| crystal | space group | method | result |
|---|---|---|---|
| C₂₈H₂₄N₂S₂ | P1̄ | r2SCAN+rVV10 | elastic constant (C44) 7.8 GPa; elastic constant (C55) 5.1 GPa; elastic constant (C66) 5.5 GPa; elastic constant (C14) 2.5 GPa; elastic constant (C15) -5.8 GPa; elastic constant (C16) -2.1 GPa |
| Sr₃Sb₄ | Fdd2 | r2SCAN+rVV10 | elastic constant (C44) 17.9 GPa; elastic constant (C55) 14.6 GPa; elastic constant (C66) 23.5 GPa |